Q: What does optPBE-vdW give for Al at the Pt position (next to 8 Pt and 4 Zn) in tetragonal Pt5Pd2Zn in #139 (1-in-25 replacement)?
A: The substitution energy E_sub is -2.18 eV.